| crystal | case | functional | remark | result |
|---|---|---|---|---|
| gaseous SbCl2(NEtMe)⁺ | doublet, cation of: dichloro(ethylmethylamido)antimony | ωB97X-D3(BJ) | the ion is at best metastable | charge on the Sb atom from Hirshfeld population analysis (HPA) 0.63 e; least positive Hirshfeld partial charge among the chlorine atoms -0.09 e; highest Hirshfeld charge on any Cl atom -0.07 e; net Hirshfeld charge on the ethylmethylamide ligand 0.53 e; Hirshfeld Nα − Nβ for the Sb atom 0.01; minimum Cl atomic spin population (Hirshfeld) 0.00 |
| gaseous RuEt(CO) | name: carbonyl(ethyl)ruthenium | G0W0@ωB97X-D3(BJ)//ωB97X-D3(BJ) | not checked against measurements | ionization energy of occupied level 1, counted from the highest, degenerate levels grouped 7.2 eV; ionization energy of occupied level 2, counted from the highest, degenerate levels grouped 7.7 eV; ionization energy of occupied level 3, counted from the highest, degenerate levels grouped 7.9 eV; ionization energy of occupied level 4, counted from the highest, degenerate levels grouped 7.9 eV; ionization energy of occupied level 5, counted from the highest, degenerate levels grouped 8.2 eV; ionization energy of occupied level 6, counted from the highest, degenerate levels grouped 8.5 eV |